Calculated properties

1. ordered Ga$_{0.5}$Al$_{0.5}$N in P3m1, ordered, space group P3m1, 17% unlike pairs: PBE+D3 (remark: doubtful: it includes the strain energy of another functional's geometry) total energy with respect to the P3m1 configuration with 33% unlike-atom pairs -0.843 meV atom⁻¹
2. AlGa$_2$N$_3$ in P3m1, ordered, space group P3m1, 17% unlike pairs: PBE+D3(BJ) (remark: doubtful: it includes the strain energy of another functional's geometry) total energy with respect to the P3m1 configuration with 33% unlike-atom pairs -1.244 meV atom⁻¹
3. ordered Mg$_{0.5}$Zn$_{0.5}$O in P3m1, ordered, space group P3m1, 50% unlike pairs: PBEsol total energy with respect to the P3m1 configuration with 33% unlike-atom pairs -2.609 meV atom⁻¹